Calculated properties

Formula  Symmetry  Theory  Remark  Energy of mixing from Al2Se3 and Al2S3 in the Cc structure [meV/atom]
Al4Se5S  P1  DFT (LDA)  doubtful: it includes the strain energy of another functional's geometry  4.779